Computed values

A sheet of WSSe [P-3m1] (1 layer) was studied in DFT-LDA (remark: doubtful), where its valence band maximum below the vacuum level equals 6.0 eV. K₄HgP₂ (potassium mercury phosphide) [R3̄m] was studied in TPSS, where its computed maximum gap around the Fermi energy equals 1.180 eV and its computed occupied-unoccupied gap equals 1.180 eV. Al₂CHf₆N [C2/m] was studied in DFT (PBEsol), where its unit-cell parameter a equals 11.32 Å, its unit-cell parameter b equals 3.307 Å, its unit-cell parameter c equals 8.898 Å, its density ρ equals 11.47 g/cm³, its nearest-neighbor distance averaged over all atoms equals 2.364 Å and its lattice angle β of the conventional cell equals 90.17 degrees. The (112̄0) surface of AlBiInSb [R3m] (9.2 Å slab) was studied in PBE+D3(BJ), where its electron affinity χ equals 3.6 eV. The (112̄0) surface of ordered Cd₀.₄Hg₀.₂Zn₀.₄S [R3m] (8.0 Å slab) was studied in HSE03, where its computed lowest direct band-gap energy E_dir equals 2.406 eV. SnGeSb4Te8 [C2/m] was studied in GLLB-SC, where its CBM effective mass equals 0.12 m_0. Cl substituting for Se (next to 2 Ti and 1 Zr) in a sheet of ZrTiSe4 (1 in 24) was studied in DFT-LDA, where its E_vac − EF equals 5.5 eV. Within SCAN, layered hexagonal AlN (remark: doubtful: it includes the strain energy of another functional's geometry) is found to have a formation enthalpy of -1.5 eV atom⁻¹. Experiment gives AlN (P63mc) a formation enthalpy of -322 kJ/mol. Within DFT (PBEsol), Na2Ag3Cl5 [C2/m] is found to have a G_Hill of 11.15 GPa and a VRH-averaged elastic modulus E of 30.70 GPa. The (100) surface of NiPdSi₂ (nickel palladium silicide) [P2₁] (9.0 Å slab) was studied in DFT (PBEsol), where its mean density of states in a window of roughly ±0.2 eV centred on EF equals 0.389 states/eV per atom. ordered Sn₀.₅Ge₀.₅O₂ [P4̄2₁m] was studied in DFT (PBE), where its computed energy gap equals 1.0 eV. A neutral Zn-on-In antisite (5-fold site) in CdZn₂In₂O₆ (cadmium zinc indium oxide) [R3m] (44-atom simulation cell, with respect to the elemental phases) was studied in DFT (PBE), where its formation energy E_f equals 1.1 eV. Within PET-OMat-S (machine-learned potential), Si substituting for Ga in GaAlNAs [R3m] (1 in 7) is found to have a substitutional energy of -0.3 eV. The (112̄0) surface of alpha-NiS (6.8 Å slab) was studied in DFT (PBEsol), where its mean density of states in a window of roughly ±0.4 eV centred on EF equals 1.034 states/eV per atom. Within rev-vdW-DF2, WO₂ (tungsten oxide) [P6₃/mmc] is found to have a unit-cell parameter a of 2.832 Å, a unit-cell parameter c of 10.04 Å, a density ρ of 10.28 g/cm³, a nearest-neighbor distance averaged over all atoms of 2.051 Å and an average interlayer spacing of 5.020 Å. As measured, WO2 (P21/c) has a density of 10.8 g/cm³. Within PBE+D3(BJ), a freestanding sheet of GaScO₃ (gallium scandium oxide) [P3m1] (layer number N = 1) is found to have a cleavage energy of 0.7 J/m^2. Within DFT (r2SCAN), the (0001) surface of hexagonal diamond Sn (7.6 Å layer with hydrogen surface passivation) is found to have a surface energy referenced to the bulk and molecular H₂ of 0.393 J/m^2. Within hybrid DFT (HSE06), the (112̄0) surface of ordered SnS₀.₅Se₀.₅ [R3̄m] (8.3 Å slab) is found to have an electron affinity χ of 3.6 eV. Within PET-OMat-S (machine-learned potential), a neutral Pd interstitial in PdNiSi₄ (palladium nickel silicide) [R3̄m] (24-atom simulation cell, with respect to the elemental phases) (remark: doubtful: it relaxed to a cell whose proportions differ from the given one's by over 8%) is found to have a formation energy E_f of 0.8 eV. Within DFT-LDA, a neutral missing Ga atom (next to 4 As) in ordered Ga₀.₅Al₀.₅As₀.₇₅Sb₀.₂₅ [R3m] (32-atom simulation cell, with respect to the elemental phases) (remark: doubtful: it includes the strain energy of another functional's geometry) is found to have a formation energy E_f of 3.0 eV. The (010) surface of LiAgTa2Te6 [C2/m] (5.5 Å film) was studied in DFT (PBEsol), where its electron affinity χ equals 4.8 eV. Within DFT (r2SCAN), Al₂In₂N₃P [Cm] is found to have a computed occupied-unoccupied gap of 0.100 eV. A freestanding sheet of ordered Sn₀.₂₅Ge₀.₇₅C was studied in hybrid DFT (HSE06), where its computed energy gap equals 2.9 eV. Hf2Ti2NbC4N [Imm2] was studied in DFT (r2SCAN), where its formation enthalpy equals -1.2 eV atom⁻¹. Within HSE06@PBE, the (112̄0) surface of SrPbTe₂ (strontium lead telluride) [R3̄m] (9.4 Å slab) is found to have an electron affinity χ of 2.8 eV. Within rSCAN, W incorporated on the Re sublattice in hexagonal B₂Re (1/8 substitution) is found to have a mean density of states in a window of roughly ±0.4 eV centred on EF of 0.214 states/eV per atom. Within PET-OMat-S (machine-learned potential), Zr₂PdZn intermetallic [P4/mmm] is found to have a G_Hill of 25.99 GPa, a VRH-averaged elastic modulus E of 72.50 GPa, an elastic stiffness constant C11 of 133.8 GPa, an elastic stiffness constant C12 of 100.6 GPa, an elastic stiffness constant C13 of 109.0 GPa and an elastic stiffness constant C33 of 126.1 GPa. Ge incorporated on the Si sublattice in Ag₂O₄SiZn [Pc] (1/4 substitution) was studied in DFT (PBEsol), where its substitutional energy equals 3.3 eV. Within DFT (PBEsol), BeCd₂Te₃ (beryllium cadmium telluride) [P3m1] is found to have a unit-cell parameter a of 4.372 Å and a unit-cell parameter c of 10.89 Å. A neutral missing O atom in LaOPZn [P4/nmm] (biaxially strained by -2.4% in the (001) plane (ordered-cell indices), supercell of 32 atoms, chemical potentials of the pure elements) was studied in WC (remark: doubtful: it includes the strain energy of another functional's geometry), where its formation energy E_f equals 6.3 eV. Within PET-MAD-S 1.6 (machine-learned potential), ordered In₀.₅Ga₀.₅Sb₀.₅As₀.₅ [Pm] is found to have a cell volume per atom of 29 Å³/atom. Ga3AlSbPAs2 [Pm] was studied in GFN1-xTB (tight binding), where its G_Hill equals 29.02 GPa, its VRH-averaged elastic modulus E equals 75.23 GPa and its ω_max(Γ) of the simulation cell equals 365.2 cm-1.